Calculated properties

Calculations on α-Ga2O3 (R-3c) with Sb on 3.12% of the Ga sites (1.3×10²¹ cm⁻³) (periodic array of neutral dopants, at the undoped r2SCAN lattice, no spin-orbit coupling) with TASK on r2SCAN geometries (remark: not checked against measurements) yield a calculated band centre of the Sb s gap band above the VBM of 2.90 eV, a calculated Sb s gap-state band bottom, measured from the valence-band maximum of 2.72 eV, a calculated E_top − E_VBM of the Sb s in-gap band of 2.95 eV, an occupancy of the Sb s gap level of 100 % and a fraction of the Sb s level in the band gap residing on Sb of 35 %.